DFT results

| formula | functional | remark | result |
|---|---|---|---|
| a-AlScO3/In2AsP interface | r2SCAN with hybrid band edges | a learned potential made the glass; this method failed its lab check | electron barrier 3.241 eV; hole barrier 2.546 eV |
| MAX-phase Ti2AlN(0001) on an orthorhombic GeSe(100) substrate | r2SCAN+rVV10 | this method failed a lab check: work of separation | work of separation 3.25 J/m² |
| Ge/Zn0.375Cd0.625S0.625Se0.375 heterostructure, (110) orientation, at the in-plane lattice constant of GaAs | HSE06 with spin–orbit coupling | - | hole barrier from the first layer into the second 1.642 eV; calculated first layer's gap 0.711 eV; calculated second layer's gap 2.031 eV |
| rhombohedral perovskite-type LaAlO3(11−20)/Al(111) interface | r2SCAN+rVV10 | this method failed its lab check | work of separation 1.19 J/m²; work of adhesion (at most twice the metal's surface energy) 1.19 J/m²; contact angle 81 degrees |
| I41md NbP(103) on P4/mmm CoPt(100) | r2SCAN+rVV10 | - | work of separation 3.27 J/m²; shortest distance across 2.14 Å; contact potential 0.46 eV |
| cementite-type Cr3C(010) on a δ-Ni2Si(101) substrate | r2SCAN+rVV10 | - | work of separation 5.13 J/m²; shortest distance across 2.25 Å; contact potential -0.78 eV |
| tetragonal TiAlN2(001) [rock salt (100)] on an orthorhombic TiGe2(111) substrate | r2SCAN+rVV10 | - | work of separation 1.60 J/m²; shortest distance across 2.52 Å; contact potential -2.68 eV |
| β′-NbRu(110) on an orthorhombic InPO4(010) substrate | r2SCAN+rVV10 | - | shortest distance across 2.06 Å; interface dipole -2.91 eV |